crystal; space group; case; functional; remark; result
zircon-type ScAsO4; I41/amd; (100) surface; band alignment (HSE06, as a correction to r2SCAN+rVV10); -; "limiting carrier injection barrier from rutile TiO₂ (HSE06) 0.93 eV; hole barrier height from rutile TiO₂ (HSE06) 0.93 eV; electron barrier height Φ_e from rutile-phase TiO₂ at the lowest-energy face calculated with HSE06 1.72 eV"
(0001) SrBi₂O₆ surface; P3̄1m, no. 162; -; band alignment (HSE06, as a correction to r2SCAN+rVV10); about 1.1 eV more on a face of like energy; limiting carrier injection barrier from rutile TiO₂ (HSE06) -1.75 eV
PbUO4; Pbcm; (100) surface; band alignment (HSE06, as a correction to r2SCAN+rVV10); -; "limiting carrier injection barrier from rutile TiO₂ (HSE06) -2.95 eV; hole barrier height from rutile TiO₂ (HSE06) -2.95 eV; electron barrier height Φ_e from rutile-phase TiO₂ at the lowest-energy face calculated with HSE06 2.62 eV"